Task: estimate the SG4 result for Ag2SnF6 in P-31m (on the lattice of Na2SnF6).
Answer: lowest ω_opt(Γ) (< 0 if imaginary) -52.32 1/cm

Q: What does HSE give for Cu2GaBS4 in I-4?
A: The lowest ω_opt(Γ) (< 0 if imaginary) is 84.14 1/cm.

Q: What does HSE give for Ti4IrCu in P4/mmm?
A: The lowest ω_opt(Γ) (< 0 if imaginary) is 104.6 1/cm.

Task: estimate the GGA-PBEsol result for TaNb2Cr2Mo in Cmmm (-1.2% biaxial strain in the (010) plane).
Answer: lowest ω_opt(Γ) (< 0 if imaginary) 74.37 1/cm

Q: What does HSE06+D3(BJ) give for Hg3GeO4 in P1?
A: The lowest ω_opt(Γ) (< 0 if imaginary) is 43.73 1/cm.

Q: What does GGA-PBEsol give for Ba2SrPbPt2O6 in Cm (-1.6% biaxial strain in the (010) plane)?
A: The lowest ω_opt(Γ) (< 0 if imaginary) is 35.62 1/cm.

Q: What does rVV10 give for uzonite (As4S5) (at 4 GPa)?
A: The lowest ω_opt(Γ) (< 0 if imaginary) is 32.23 1/cm.

Q: What does EAM (force field) give for ZrFe4Au in F-43m (-0.5% biaxial strain in the (001) plane)?
A: The lowest ω_opt(Γ) (< 0 if imaginary) is 131.3 1/cm.

Q: What does PET-OMAD-S (machine-learned potential) give for InGaAlBAs4 in I-4?
A: The lowest ω_opt(Γ) (< 0 if imaginary) is 75.90 1/cm.

Task: estimate the PET-OMat-S (machine-learned potential) result for Mg3ZnS2Te2 in R3m.
Answer: lowest ω_opt(Γ) (< 0 if imaginary) 27.44 1/cm

Q: What does r²SCAN give for Rb2PtF4Cl2 in I4/mmm?
A: The lowest ω_opt(Γ) (< 0 if imaginary) is -35.23 1/cm, the ε∞ (isotropic average) is 2.684, the n∞ (orientational average) is 1.638 and the birefringence n∥ − n⊥ relative to the optic axis is 0.193.

Q: What does vdW-DF2 give for Pd2PtSn in P4/mmm (-1.5% biaxial strain in the (001) plane)?
A: The lowest ω_opt(Γ) (< 0 if imaginary) is 66.70 1/cm.

Task: estimate the GGA-PBEsol result for 2-MnP4.
Answer: lowest ω_opt(Γ) (< 0 if imaginary) 160.5 1/cm

Task: estimate the GGA-PBEsol result for Ba2CuAu in P6_3/mmc (+0.75% uniaxial strain along [1-100]).
Answer: lowest ω_opt(Γ) (< 0 if imaginary) 11.93 1/cm

Q: What does GGA-PBEsol give for B2NSb in R3m?
A: The lowest ω_opt(Γ) (< 0 if imaginary) is -192.9 1/cm.

Task: estimate the GGA-PBEsol result for Ti2VAu in P4/mmm.
Answer: lowest ω_opt(Γ) (< 0 if imaginary) 131.8 1/cm, phonon-limited in-plane resistivity ρab at 300 K 23.50 μΩ-cm, ρph(300 K) along c 34.00 μΩ-cm, total EPC strength λ 0.554 and average distance an electron travels between collisions at 300 K 3.360 nm